At the r2SCAN, for the best-conducting or the mean polarisation level, Hf2InC MAX phase in P63/mmc (wavelength: 633, thickness: 10) shows an energy of the lowest-lying plasmon mode for the most conducting or the mean polarization of 15.52 eV.